Within r2SCAN, W on Hf's site next to Y on Hf's site in monoclinic HfO2 [P21/c] (in its lowest form at each charge) (remark: not checked against measurements) is found to have a min eig(Pij), elastic dipole tensor, q = +1, EF − E_VBM = 0 (positive for expansion) of -0.8 eV, an intermediate principal value of the elastic dipole tensor (positive = expansive) for charge state +1, Fermi level at the VBM of 2.6 eV and an elastic dipole tensor, max. principal value (q = +1, EF at VBM, > 0 for expansion) of 4.8 eV.
Ti(NMe2)4 adsorbed on bare rutile TiO2(110) (coverage 0.87 per nm², reacted: split into TiC6H18N3 (on O and Ti) and C2H6N (on Ti), 1 Ti-N bond opened) was studied in ωB97M-V//r2SCAN+rVV10 (remark: not checked against measurements; depends on the slab's thickness; other products may be lower), where its reactive adsorption energy from the gas (negative if exothermic) equals -3.64 eV.
A Ga atom (bonded to 4 O; to 5 O without the defect; 2.79 Å from the defect) at an O vacancy (charge 0; the missing O was bonded to 1 In and 2 Ga; nearest metals In at 1.7 Å, Ga at 1.8 Å, Ga at 2.8 Å, Ga at 3.1 Å and In at 3.3 Å) in amorphous In-Ga oxide (In:Ga = 1:2) was studied in LAK on r2SCAN geometries (remark: such values missed their lab check; a learned potential made the glass; includes a lasting rearrangement of the glass), where its C_Q (e²qQ/h) of ⁷¹Ga equals -32.2 MHz.
the gas-phase dissociative ionization e⁻ + AsCl2(hmds) → AsCl(hmds) + Cl⁺ + 2 e⁻ (hmds: bis(trimethylsilyl)amido) was studied in r2SCAN-D4//ωB97X-D3(BJ) (remark: not checked against measurements), where its thermodynamic threshold (T = 0 K) equals 16.24 eV.
PtF6(g) + 3 CH3CH(CH3)OH(g) → Pt(s) + 3 CH3C(CH3)O(g) + 6 HF(g) was studied in RPBE//rev-vdW-DF2 (remark: this method missed its lab check, putting depositions too far uphill), where its electronic energy of reaction equals -6.81 eV, its ΔG at 200 °C with each gas at 1 bar equals -10.76 eV, its ΔG at 300 °C with each gas at 1 bar equals -11.51 eV and its ΔG at 400 °C with each gas at 1 bar equals -12.26 eV.
Within r2SCAN, a P antisite on the In site paired with a Se substitutional on P (P_In–Se_P) in zinc-blende indium phosphide (charge +1, C3v symmetry, local vibrational mode: the 4th highest of 5, mostly of atoms other than the defect's P, in a phonon gap) (remark: its lab check passed, but had no case like this) is found to have a vibrational frequency in the harmonic approximation of 266 cm⁻¹.
An Al substitutional on Si paired with a C substitutional on Si (Al_Si–C_Si) in beta-silicon nitride (N↑ − N↓ equivalent to 0 μB at q = -1 and 1 μB at q = -2) was studied in HSE06 (remark: the pair isn't bound at some charges; such values missed their lab check), where its relaxation energy in charge state -1, from the equilibrium geometry of charge state -2 equals 1.29 eV, its Huang–Rhys factor in charge state -1, starting from the geometry of charge state -2 equals 18, its accepting-mode phonon energy ħΩ for charge state -1, along the -1/-2 configuration coordinate equals 67 meV, its accepting-mode phonon energy ħΩ for charge state -2, along the -1/-2 configuration coordinate equals 39 meV and its luminescence band width at 0 K for capture of a hole by the defect with charge -2 equals 0.45 eV.
A surface Ge atom (bonded to H and 2 Ge, and to Cl of the adsorbate; level with the adsorbate-free surface's top heavy atom; one of 2 alike) beside reacted Cl2 (split into 2 × Cl (on Ge)) on Ge(100)-(2×1), with one H on each dimer atom (coverage 0.78 per nm²) was studied in r2SCAN on r2SCAN+rVV10 geometries (remark: other products may be lower), where its Bader atomic charge q(Ge) in the electronic ground state equals 0.73 e, its Bader charge of Ge with the core hole (hole charge included) equals 0.56 e and its peak-to-peak variation of the initial-state germanium 3d5/2 shift among like atoms equals 0.09 eV.
The etch step (*O)3Si(OH) + HF(g) → (*O)3SiF + H2O(g) (HF replacing OH) on amorphous SiO2 terminated with free OH groups at 1.4 per nm² (Si center with Si-O distances of 1.62, 1.64, 1.64 and 1.66 Å before reaction, 1.62 Å bond cleaved, 1.45 nm² simulation cell) was studied in transition-state theory on HSE06-D3(BJ)//r2SCAN+rVV10 with a ωB97M-V cluster correction (remark: r2SCAN+rVV10 missed its lab check on barriers; one patch of a glass that a learned potential made; one site of one small amorphous model; other bonds change too; the surface is metastable, as it has a lower form), where its log10 of the rate constant in s⁻¹ for reaction from the adsorbed state at 25 °C equals -8.5, its log10 of the rate constant in s⁻¹ for reaction from the adsorbed state at 250 °C equals 0.3 and its log10 of the rate constant in s⁻¹ for reaction from the adsorbed state at 600 °C equals 4.9.
An ordered monolayer of the alkene C8H8 (Si-H* + R-CH=CH2 → Si-CH2CH2R*, R = phenyl) on H-passivated Si(110) surface with one H per top-layer Si (packing density 3.19 molecules/nm², 2 per supercell) was studied in optB88-vdW on rev-vdW-DF2 geometries (remark: not checked against measurements), where its ΔE_rxn per molecule (vs uncoated surface + gas, negative if favourable) equals -1.68 eV.
Within PBEsol on HSE06 geometries, a B substitutional on C paired with a N substitutional on C (B_C–N_C) in zinc-blende silicon carbide (3C polytype, charge +1, spin 1/2, about Cs symmetry, nucleus: Si with 3 C at 1.89 Å and 1 B at 1.94 Å, 1.94 Å from the atom with the most spin) (remark: the isotropic part lacks core polarization) is found to have a ²⁹Si isotropic hyperfine coupling constant of 12.5 MHz and a ²⁹Si anisotropic hyperfine parameter b (with A∥ = a + 2b) of 0.43 MHz.
Within r2SCAN on r2SCAN+rVV10 geometries, a surface Mg atom (bonded to 5 O, and to F of the adsorbate; level with the adsorbate-free surface's top heavy atom) beside intact adsorbed hexafluoroacetylacetone (enol) on bare MgO (100) substrate (surface concentration Γ = 0.71 nm⁻²) (remark: at best metastable, as a reacted form is lower; a bond of the surface opens) is found to have a Bader atomic charge q(Mg) in the electronic ground state of 1.68 e and a Bader charge of Mg with the core hole (hole charge included) of 2.28 e.
Within LAK on r2SCAN geometries, a Zn atom (bonded to 4 O; 3.24 Å from the defect) at interstitial H (charge -1; as a hydroxyl; nearest metals Ga at 2.5 Å, Zn at 2.6 Å, Zn at 2.7 Å, Zn at 2.8 Å and Ga at 2.8 Å) in a-GaZnO (Ga:Zn = 1:2) (remark: such values missed their lab check; a learned potential made the glass; metals trap two of the electrons, and in HSE06 such forms are almost never as stable as charge +1; the sign means little, as η is near 1) is found to have a nuclear quadrupole coupling constant C_Q of ⁶⁷Zn of -16.6 MHz.
Within r2SCAN+rVV10 on rev-vdW-DF2 geometries, an ordered monolayer of the alcohol C8H18O (R-OH → RO* + ½ H2, R = octyl) on unmodified rhodium (111) (packing density 4.6 molecules/nm², 2 per supercell) (remark: not checked against measurements) is found to have a ΔE_rxn per molecule (vs uncoated surface + gas, negative if favourable) of -1.03 eV and a substrate workfunction (WF) before SAM deposition of 5.25 eV.
Within PBEsol, V_Ta-mediated Sn_Ta diffusion in θ-tantalum nitride (path: the lowest for long-range travel) (remark: a rival form or path lies close; not checked against measurements) is found to have an Em(ΔV/V0 = -1.5%, hydrostatic strain) of 4.213 eV, an Em(ΔV/V0 = +1.5%, hydrostatic strain) of 4.041 eV, an Em at -2% biaxial (001) in-plane strain of 4.359 eV, an Em at +2% biaxial (001) in-plane strain of 3.837 eV, a migration energy at -1% strain under uniaxial stress along [100], most favorable orientation of 4.049 eV and a migration energy at +1% strain under uniaxial stress along [100], most favorable orientation of 4.008 eV.
gaseous AlH(nBu) (name: butylhydridoaluminium) was studied in binary-encounter-Bethe (BEB) theory on G0W0 levels//ωB97X-D3(BJ) (remark: not checked against measurements), where its total ionization cross section at an incident electron energy of 50 eV equals 15.6 Å², its total ionization cross section at an incident electron energy of 70 eV equals 16.0 Å², its total ionization cross section at an incident electron energy of 100 eV equals 15.2 Å², its total ionization cross section at an incident electron energy of 200 eV equals 11.5 Å², its total ionization cross section at an incident electron energy of 500 eV equals 6.57 Å² and its total ionization cross section at an incident electron energy of 1000 eV equals 3.93 Å².